DFT results

Formula, Space group, Functional, Result
W7Mn, R-3m, r²SCAN, average Bader volume per W atom 16.1 Å³; average Bader volume per Mn atom 11.7 Å³
WIr2Pt4, C2/m, r²SCAN, average Bader volume per W atom 12.1 Å³; average Bader volume per Ir atom 15.2 Å³; average Bader volume per Pt atom 15.6 Å³